Calculated properties

crystal; symmetry; theory; mean electron mass [m_e]
rhombohedral HfSm3K3S8; R-3m; r2SCAN+rVV10; 0.61
tetragonal MnMg4Se5; I-4; r2SCAN+rVV10; 0.26
triclinic RbCuS2O8; P-1; r2SCAN meta-GGA; 19.00
monoclinic Np2MgK2S6; C2/m; r2SCAN+rVV10; 7.80
RbK2GdV2O8; P-3m1; r2SCAN meta-GGA; 1.60
monoclinic TmHo2Tl3Se6; C2/m; r2SCAN+rVV10; 0.82
orthorhombic BiEuCa2Na3Sb2; Amm2; r2SCAN+rVV10; 0.25
RbK3Ag2Sb2; Pm; r2SCAN+rVV10; 0.41